Computed values

crystal & case & functional & 600 K Seebeck coefficient when doped to 1e+18 carriers per cubic centimeter [μV K⁻¹] & 600 K Seebeck coefficient when doped to 1e+19 carriers per cubic centimeter [μV K⁻¹] \\
\hline
wurtzite InSb & electrons & HSE06 + spin-orbit coupling & -128 & -75 \\